Calculated properties

We ran r2SCAN meta-GGA on a near-interface N vacancy in SiO2/Si3N4 (distance to interface 1 = 4.6 Å, in a-Si3N4, Si coordination number 3) (remark: one site in one model; shallow levels aren't counted) and found that its most stable defect charge state with the Fermi energy at the amorphous Si3N4 valence-band edge is 1 e and its stable charge state with the Fermi level at the conduction band minimum of a-Si3N4 is -2 e.